CsK2Br3 [Immm], neutral Cs-on-K antisite, 30-atom cell, from the pure elements by r²SCAN => E_f -0.05 eV
ScTiTaO6 [P42nm], (100) facet, 9.4 Å thick film by SevenNet-0+D3(BJ) (machine-learned potential) => surface energy γ 1.20 J/m^2
Ga2TeS [Cm], neutral gallium-on-sulfur antisite defect (Ga_S) (site 3 of 3), 36-atom cell, chemical potentials of the pure elements by r2SCAN+D3(BJ) => E_f 3.33 eV
SrCdSbBr [R-3m] by r2SCAN+D3(BJ) => cell length a 4.734 Å, unit-cell edge length c 39.46 Å
TiV3 [Cmcm], (001) facet, 10.5 Å thick film by r2SCAN+rVV10 => DOS within ~0.2 eV of EF 1.474 states/eV per atom
Zr5TaGe4 [P4/m], Si substituting for Ge, 1 in 12 by GGA-PBEsol => DOS within ~0.4 eV of EF 0.620 states/eV per atom
Mg4Sc3Ag [P4/mmm], (110) facet, 12.3 Å thick film by HISS => work function 3.82 eV
Pd5InSe [P4/mmm], S substituting for Se, 1 in 4 by r²SCAN => DOS within ~0.4 eV of EF 0.405 states/eV per atom
As3PSe6 [Cm] by HSE06+D3 (remark: doubtful: the cell and its end members may not have kept one structure) => mixing enthalpy with respect to C2/m P2Se3 and C2/m As2Se3 6.787 meV per atom
TaPd9InGa [I4/mmm] by HSE03 (remark: doubtful: it includes the strain energy of another functional's geometry) => mixing enthalpy with respect to I4/mmm TaPd9Ga2 and I4/mmm TaPd9In2 3.365 meV per atom
MnRhCoZn [F-43m] by PBEsol+DMFT => largest long-lived d-shell local moment in the paramagnetic state 3.520 Bohr magnetons, highest instantaneous on-site magnetic moment of the d electrons 3.691 Bohr magnetons
CaNiSi3 [I4mm] by LDA (remark: doubtful: it includes the strain energy of another functional's geometry) => formation enthalpy -0.61 eV per atom
Hg6TeSSe4 [Cm] by Stillinger-Weber (force field) => volume per atom 28.5 Å³/atom
Bi2S2Te [R3m], sheet, 1 ML by sX-LDA => theoretical direct gap Eg,dir 1.454 eV
Hf3ZrC4 [P4/mmm], (110) facet, 11.6 Å thick film by r²SCAN => surface energy γ 1.84 J/m^2
Hf2CSn [R-3m], yttrium-on-hafnium substitution (Y_Hf), 1 in every 14 substituted by r²SCAN => DOS within ~0.4 eV of EF 0.393 states/eV per atom